Calculated properties

silicon carbide (P63mc), two-layer Shockley-type stacking fault with the Zhdanov sequence (6,2) on (0001), 4H stacking, Zhdanov sequence taken in the direction of the Si face, stretched by 3% along the plane normal, with the work term for that stress held constant, periodic fault separation of 52 Å | TASK on r²SCAN geometries (remark: not checked against measurements) | computed bandgap narrowing: 0.605 eV | ΔE_VBM (E_VBM minus that of the perfect crystal): 0.032 eV | conduction band minimum relative to that of the pristine bulk: -0.573 eV
GaN (P63mc), I1 stacking fault on (0001), under 2% compressive biaxial strain in the plane, repeated every 50 Å | HSE06 on r²SCAN geometries (remark: not checked against measurements) | computed bandgap narrowing: 0.018 eV | ΔE_VBM (E_VBM minus that of the perfect crystal): 0.007 eV | conduction band minimum relative to that of the pristine bulk: -0.011 eV | computed band gap of the unfaulted crystal: 3.307 eV